DFT results

TaCo6Ti5 (space group Cmmm) (at p = 10 GPa) was studied in PBEsol, where its largest Ti–ligand distance in the first coordination shell equals 2.556 Å and its relative change in volume ΔV/V_0 equals -4.757 %.

TiPdGe (space group Pnma) (+0.5% uniaxial strain along [001]) was studied in r2SCAN, where its largest Ti–ligand distance in the first coordination shell equals 3.404 Å and its avg. transverse strain ε_T equals -0.162 %.